DFT results

* Li2MnCoAs2 [P-4m2], (001) surface, 12.4 Å film: DFT (LDA) (remark: doubtful) magnetization M 0.19 Bohr magnetons per atom